Simulation summary

Calculations on an I substitutional on Te (I$_\text{Te}$) (next to 3 Cu and 2 Ti) in a sheet of Cu$_2$TiTe$_3$ (copper titanium telluride) (5.56% I doping) with r²SCAN-L yield a density of states N(E) averaged over approximately E$_F$ ± 0.4 eV of 0.413 states/eV per atom.
With HISS, we obtain for Ag substituting for Cu in V2CuAl in P4/mmm (1 in 8) a density of states N(E) averaged over approximately E$_F$ ± 0.4 eV of 0.589 states/eV per atom.
With rev-vdW-DF2, we obtain for a neutral Mo-on-Ni antisite defect (Mo$_\text{Ni}$) in Mo-Pt-Ni compound MoPtNi$_4$ in F$\bar{4}$3m, #216 (supercell size: 24 atoms) a density of states N(E) averaged over approximately E$_F$ ± 0.4 eV of 0.978 states/eV per atom.
Calculations on a Zr substitutional on Ti (Zr$_\text{Ti}$) (site 2 of 4) in Ti$_7$C$_3$N$_4$ in R$\bar{3}$m, #166 (4.76% Zr doping) with DFT (PBEsol) yield a density of states N(E) averaged over approximately E$_F$ ± 0.4 eV of 0.323 states/eV per atom.
Calculations on a neutral vacant Au site (Va$_\text{Au}$) in Ca-La-Au-Cu compound CaLaAuCu in F$\bar{4}$3m, #216 (supercell size: 32 atoms) with r2SCAN meta-GGA yield a density of states N(E) averaged over approximately E$_F$ ± 0.4 eV of 0.673 states/eV per atom.
Calculations on the Zr-V-Ga compound ZrV$_2$Ga$_4$ in I4/mmm, #139 with WC yield a density of states N(E) averaged over approximately E$_F$ ± 0.4 eV of 0.498 states/eV per atom.
With r²SCAN+rVV10, we obtain for an O substitutional on N (O$_\text{N}$) (next to 4 Nb and 2 Zr) in ZrNbCN in Pmm2, #25 (site fraction 1/8) a density of states N(E) averaged over approximately E$_F$ ± 0.4 eV of 0.276 states/eV per atom.
Calculations on MoAl2 in Cmcm with DFT (PBEsol) yield a density of states N(E) averaged over approximately E$_F$ ± 0.4 eV of 0.304 states/eV per atom.
Calculations on Cl substituting for S in NiAs-type NbS in P63/mmc (1 in 18) with HSE06 hybrid DFT yield a density of states N(E) averaged over approximately E$_F$ ± 0.4 eV of 0.511 states/eV per atom.
Calculations on a Co substitutional on Ni (Co$_\text{Ni}$) in Rh-Pt-Ni compound Rh$_2$PtNi in P4/mmm, #123 (site fraction 1/8) with BEEF-vdW yield a density of states N(E) averaged over approximately E$_F$ ± 0.4 eV of 1.393 states/eV per atom, a spin polarization near E$_F$ of -21.64 %, a net spin magnetisation per cell of 15.78 Bohr magnetons and a highest spin magnetic moment among all atomic sites of 1.986 Bohr magnetons.
With HSE06 hybrid DFT, we obtain for a Bi substitutional on Ga (Bi$_\text{Ga}$) in NaCl-type GaTe (site fraction 1/27) (remark: doubtful) a density of states N(E) averaged over approximately E$_F$ ± 0.4 eV of 0.440 states/eV per atom.
Calculations on a Pt substitutional on Au (Pt$_\text{Au}$) (next to 6 Au, 6 La and 2 Sr) in Sr-La-Au compound SrLa$_5$Au$_6$ in C2/m, #12 (site fraction 1/18) with mBEEF yield a density of states N(E) averaged over approximately E$_F$ ± 0.4 eV of 0.736 states/eV per atom.
Calculations on a Ge substitutional on C (Ge$_\text{C}$) in RuCo$_2$AlC (ruthenium cobalt aluminum carbide) in P4/mmm, #123 (25% Ge doping) with DFT (PBEsol) yield a density of states N(E) averaged over approximately E$_F$ ± 0.4 eV of 0.823 states/eV per atom, a spin polarization near E$_F$ of -16.62 %, a net spin magnetisation per cell of 3.599 Bohr magnetons and a highest spin magnetic moment among all atomic sites of 0.720 Bohr magnetons.
With rVV10, we obtain for a Br substitutional on O (Br$_\text{O}$) in rutile RuO$_2$ (site fraction 1/16) a density of states N(E) averaged over approximately E$_F$ ± 0.4 eV of 0.669 states/eV per atom.
With r²SCAN+rVV10, we obtain for Pb substituting for Ge (site 1 of 2) in Pd2Ge in P31m (1 in 9) a density of states N(E) averaged over approximately E$_F$ ± 0.4 eV of 0.228 states/eV per atom.
With DFT (PBEsol), we obtain for Hf$_3$Zr$_3$TiN$_7$ (hafnium zirconium titanium nitride) in I4mm, #107 a density of states N(E) averaged over approximately E$_F$ ± 0.4 eV of 0.336 states/eV per atom.
Calculations on a neutral vacant Mo site (Va$_\text{Mo}$) in Ta-W-Mo compound TaW$_2$Mo in F$\bar{4}$3m, #216 (supercell size: 32 atoms) with HSE06 hybrid DFT yield a density of states N(E) averaged over approximately E$_F$ ± 0.4 eV of 0.471 states/eV per atom.
Calculations on the Ti-Cu-Al compound Ti$_7$Cu$_3$Al$_4$ in P4mm, #99 with r²SCAN-L yield a density of states N(E) averaged over approximately E$_F$ ± 0.4 eV of 0.956 states/eV per atom.
Calculations on an Y substitutional on Sc (Y$_\text{Sc}$) in ScRh$_3$B$_4$ (scandium rhodium boride) in P6$_3$/m, #176 (site fraction 1/4) with HSE06 hybrid DFT yield a density of states N(E) averaged over approximately E$_F$ ± 0.4 eV of 0.130 states/eV per atom.
With BEEF-vdW, we obtain for a Mo substitutional on Ta (Mo$_\text{Ta}$) in Ta-Co compound TaCo$_7$ in Fm$\bar{3}$m, #225 (site fraction 1/4) a density of states N(E) averaged over approximately E$_F$ ± 0.4 eV of 1.097 states/eV per atom, a spin polarization near E$_F$ of -58.66 % and a highest spin magnetic moment among all atomic sites of 1.920 Bohr magnetons.
Calculations on a Si substitutional on Ge (Si$_\text{Ge}$) in V$_6$GeSb in Pm$\bar{3}$, #200 (site fraction 1/4) with r²SCAN-L yield a density of states N(E) averaged over approximately E$_F$ ± 0.4 eV of 1.132 states/eV per atom.
With TM, we obtain for orthorhombic Al4 Co1 Cu2 Rh1 in No. 35 a density of states N(E) averaged over approximately E$_F$ ± 0.4 eV of 0.142 states/eV per atom.
Calculations on a Ga substitutional on Al (Ga$_\text{Al}$) (next to 6 Ag, 7 Al and 1 Y) in Y-Ag-Al compound YAg$_5$Al$_7$ in C2, #5 (site fraction 1/14) with MVS yield a density of states N(E) averaged over approximately E$_F$ ± 0.4 eV of 0.231 states/eV per atom.
Calculations on LaYPo$_2$ in P4/mmm, #123 with HSE06 hybrid DFT (remark: doubtful: the k-mesh, or the interpolation on it, may be too coarse) yield a density of states N(E) averaged over approximately E$_F$ ± 0.4 eV of 0.699 states/eV per atom.